Simulation summary

Crystal & Space group & System & Functional & Remark & Electron spin dipole-dipole part of the fine-structure parameter D [MHz] & Magnitude of the spin-spin contribution to the fine-structure parameter E [MHz] \\
\hline
theta-Al2O3 & C2/m & V_Al–N_O, charge -2, spin 1, on the Al site with 4 O at a mean 1.77 Å and the O site with 3 Al at a mean 1.83 Å, about Cs symmetry & r2SCAN on HSE06 geometries & such values missed their lab check; not corrected for spin contamination & 48806 & 453 \\